Calculated properties

| Compound | System | Functional | Remark | Base-10 logarithm of the equilibrium fractional coverage of the intact adsorbate at 250 °C, without reactions |
|---|---|---|---|---|
| amorphous MoO3 with 4.1 OH per nm² (a model of molybdenum's native oxide) | HfCl4 adsorbed on a full inhibitor layer of butanethiol (bound by BuSH + OH* → C4H9S* + H2O; 4.1 per nm²), less one molecule per cell,, 1.46 nm² cell, gas at 10 Pa | transition-state theory on rev-vdW-DF2//r²SCAN+rVV10 | not checked against measurements; one patch of a glass that a learned potential made; with estimated vibrations | -3.0 |
| Cu (100), bare | (dimethylamino)trimethylsilane adsorbed, 1.01 nm² cell, gas at 10 Pa | transition-state theory on optB88-vdW//r²SCAN+rVV10 | not checked against measurements | -5.6 |
| Si(100)-(2×1), with one Cl on each dimer atom | SiHCl3 adsorbed, 1.18 nm² cell, gas at 10 Pa | transition-state theory on ωB97M-V//r²SCAN+rVV10 | not checked against measurements | -9.7 |
| clean TiN(100) surface | bis(cyclopentadienyl)ruthenium adsorbed on a full inhibitor layer of butylphosphonic acid (bound by BuPO3H2 → PC4H10O3* + ½ H2; 5.6 per nm²), 1.78 nm² cell, gas at 10 Pa | transition-state theory on optB88-vdW//r²SCAN+rVV10 | not checked against measurements; its electronic state is in doubt; with estimated vibrations | -7.7 |
| amorphous TiO2 with 4.1×10¹⁴ OH/cm² | TiCl4 adsorbed on a full inhibitor layer of acetic acid (bound by AcOH + OH* → C2H3O2* + H2O; 4.1 per nm²), less one molecule per cell,, 1.46 nm² cell, gas at 10 Pa | transition-state theory on HSE06-D3(BJ)//r²SCAN+rVV10 | not checked against measurements; one patch of a glass that a learned potential made; with estimated vibrations | -4.0 |
| amorphous HfO2 slab terminated by 6.7 F per nm² | butanethiol adsorbed, 1.19 nm² cell, gas at 10 Pa | transition-state theory on optB88-vdW//r²SCAN+rVV10 | not checked against measurements; includes a rearrangement of the surface; one patch of a glass that a learned potential made; the slab has a lower form | -1.4 |
| amorphous Si3N4 with 4.3 NH2 and 4.3 NH per nm² | (1-ethyl-1,4-cyclohexadiene)(ethylbenzene)ruthenium adsorbed on a full inhibitor layer of acetylacetone (enol) (bound by Hacac + NH2* → C5H7O2* + NH3; 3.4 per nm²), less one molecule per cell,, 1.16 nm² cell, gas at 10 Pa | transition-state theory on rev-vdW-DF2//r²SCAN+rVV10 | not checked against measurements; one patch of a glass that a learned potential made; the slab has a lower form; with estimated vibrations | -9.1 |
| W (110), bare | HfCl4 adsorbed on a full inhibitor layer of butyl(dimethylamino)dimethylsilane (bound by SiMe2(nBu)(NMe2) → SiC8H20N* + ½ H2; 2.0 per nm²), less one molecule per cell,, 1.48 nm² cell, gas at 10 Pa | transition-state theory on optB88-vdW//r²SCAN+rVV10 | not checked against measurements; it binds more strongly between the inhibitors; with estimated vibrations | -6.6 |
| Pt (111), bare | bis(dimethylamino)dimethylsilane adsorbed, 1.07 nm² cell, gas at 10 Pa | transition-state theory on r²SCAN+rVV10 | its electronic state is in doubt | 0.0 |
| amorphous SiO2 with 4.1 OH per nm² | tetrakis(tert-butoxo)hafnium adsorbed on a full inhibitor layer of butylphosphonic acid (bound by BuPO3H2 + OH* → PC4H10O3* + H2O; 3.4 per nm²), less one molecule per cell,, 1.45 nm² cell, gas at 10 Pa | transition-state theory on HSE06-D3(BJ)//r²SCAN+rVV10 | not checked against measurements; one patch of a glass that a learned potential made; the slab has a lower form; with estimated vibrations | -11.9 |
| adsorbate-free amorphous Al2O3 | bis(ethylcyclopentadienyl)ruthenium adsorbed on a full inhibitor layer of (dimethylamino)trimethylsilane (bound by SiMe3(NMe2) → SiC4H12N* + CH3*; 0.9 per nm²), 1.11 nm² cell, gas at 10 Pa | transition-state theory on HSE06-D3(BJ)//r²SCAN+rVV10 | not checked against measurements; one patch of a glass that a learned potential made; with estimated vibrations | -1.8 |
| Ru (0001), bare | tricarbonyl(trimethylenemethane)ruthenium adsorbed on a full inhibitor layer of iodoethane (bound by EtI → C2H4* + I* + ½ H2; 2.5 per nm²), less one molecule per cell,, 1.57 nm² cell, gas at 10 Pa | transition-state theory on optB88-vdW//r²SCAN+rVV10 | not checked against measurements; the inhibitors move aside, over an unknown barrier; with estimated vibrations | 0.0 |